First-principles data

| compound | case | method | remark | result |
|---|---|---|---|---|
| alpha-quartz SiO2 | Zr_Si-Li_i pair, minimum-energy configuration at every charge state | DD-r2SCAN | the supercell may bias an open shell's anisotropy; not checked against measurements | rate of change of formation energy with (001) in-plane biaxial tensile strain at charge 0 -251 meV/%; rate of change of the formation energy with uniaxial-stress tensile strain along [100], q = 0, lowest value over orientations -148 meV/%; highest slope of formation energy vs. tensile strain among defect orientations, uniaxial stress along [100], charge 0 -26 meV/% |
| theta-Al2O3 | Ga_Al-N_O pair, minimum-energy configuration at every charge state | HSE | the supercell may bias an open shell's anisotropy; not checked against measurements | rate of change of formation energy with (001) in-plane biaxial tensile strain at charge 0 -122 meV/%; strain coefficient of the formation energy for uniaxial stress along [100], tension positive, charge state q = 0 -41 meV/% |